Simulation summary

Compound, Case, Functional, Remark, Reaction energy per added molecule (from 0 to 0.6 per nm²) [eV]
"Mo(110)-(2×1)-O (0.5 ML, threefold hollow sites)", "inhibitor layer of aniline (bound by aniline → C6H6N* + ½ H2), A = 1.82 nm² per cell", r²SCAN+rVV10, this method missed its lab check on layers' densities and losses, -1.37
bare TiN(100), "inhibitor layer of benzaldehyde (bound by benzaldehyde → benzaldehyde*), 1.78 nm² cell", optB88-vdW//r²SCAN+rVV10, r2SCAN+rVV10 missed its lab check on layers' densities and losses, -1.79